transition-state theory on HSE06-D3(BJ)//r²SCAN+rVV10 gives the reaction [C8H17O3P]* + HfCl4 → Cl* + [C8H17O3P]HfCl3* at a full inhibitor layer of octylphosphonic acid (bound by OctPO3H2 + OH* → PC8H17O3* + H* + H2O; 5.0 per nm²) on amorphous HfO$_2$ surface bearing 6.7 OH groups per nm² (1.19 nm² cell, gas at 10 Pa) (remark: not checked against measurements; one patch of a glass that a learned potential made; the product can fall back, so it assumes a further step that takes 1 s; the reference layer relaxed to a lower form; the top may be a constrained point on the way into the layer; with estimated vibrations) a log10 of the net rate per site in s⁻¹ at 150 °C, ignoring competing reactions of -19.9, a log10 of the net rate per site in s⁻¹ at 250 °C, ignoring competing reactions of -18.8 and a log10 of the net rate per site in s⁻¹ at 350 °C, ignoring competing reactions of -18.1.